Task: estimate the r2SCAN result for V6GeP in No. 200.
Answer: absorption of a small sphere in water (400 to 700 nm) 9.9 μm²/μm³ and absorption of a small sphere in water (700 to 1350 nm) 3.5 μm²/μm³

Task: estimate the r2SCAN result for AgVO3 in No. 148.
Answer: hole mass (in the ab plane) 2.1 m_e and hole mass (along c) 3.1 m_e

Task: estimate the r2SCAN result for K2C2O4 in No. 55.
Answer: elastic constant (C11) 90.0 GPa, elastic constant (C12) 29.1 GPa, elastic constant (C13) 14.8 GPa, elastic constant (C22) 74.5 GPa, elastic constant (C23) 15.4 GPa and elastic constant (C33) 56.1 GPa

Q: What does r2SCAN+SOC give for C7H3NO4Pb in P21/c?
A: The valence spin splitting is 0.00 meV, the valence spin splitting coefficient α is 0.00 eV Å, the conduction spin splitting is 0.00 meV and the conduction spin splitting coefficient α is 0.00 eV Å.

Task: estimate the r2SCAN+U result for Ba2LaMoO6 in No. 12.
Answer: theoretical least direct gap 1.11 eV

Q: What does r2SCAN+rVV10 give for RhAsCl2 in P3m1?
A: The energy above hull is 1 meV/atom, the cohesive energy is 3.69 eV/atom and the density is 4.82 g/cm³.

Task: estimate the r2SCAN+rVV10 result for Ba2IrNSe in No. 123.
Answer: reflectance (450 nm) 26 %, reflectance (550 nm) 40 %, reflectance (633 nm) 41 % and reflectance (650 nm) 42 %

Task: estimate the r2SCAN+rVV10 result for Cs2PaPuS4 in No. 10.
Answer: states at the Fermi level 0.51 per eV per atom